First-principles data

## HfZrV$_2$Se$_8$ (space group P2/m, #10), at 1 GPa
OFR2 results
magnetic moment: 0.2 μ_B/atom

## BaSrZrMnO6 (space group F-43m), spins parallel
v2-sregTM results
magnetic moment: 0.3 μ_B/atom

## MnFe2Zn3 (space group Cmmm)
r2SCAN meta-GGA results
magnetic moment: 1.4 μ_B/atom

## HfFeMg$_4$ (space group F-43m, #216)
r2SCAN meta-GGA results
remark: not the ground state
magnetic moment: 0.1 μ_B/atom

## LaCrCl$_2$F$_4$ (space group I4/mmm, #139)
r2SCAN+rVV10 results
magnetic moment: 0.4 μ_B/atom

## UMn$_2$Sn$_2$ (space group I4/mmm, #139)
HSE06 hybrid DFT results
remark: not the ground state
magnetic moment: 2.2 μ_B/atom

## VPbO$_2$ (space group R-3m, #166), spins parallel
DFT-LDA results
magnetic moment: 0.4 μ_B/atom

## Sr2Mn4Si3Ge (space group Amm2), at 6 GPa
r2SCAN meta-GGA results
remark: doubtful: the cells may be in different spin or electronic states, so their differences needn't come from the stated change
magnetic moment: 0.9 μ_B/atom

## Mo$_2$Re$_2$S$_3$Te$_5$ (space group P3m1, #156)
vdW-DF-cx results
magnetic moment: 0.0 μ_B/atom

## Mn3Pt2Fe3 (space group R-3m)
r2SCAN meta-GGA results
remark: not the ground state
magnetic moment: 2.6 μ_B/atom

## NiRe$_2$O$_8$ (space group P-3, #147), spins up-up-down
HSE06 hybrid DFT results
magnetic moment: 0.1 μ_B/atom

## NbMoCo$_{10}$ (space group R-3, #148)
DFT (PBEsol) results
magnetic moment: 0.8 μ_B/atom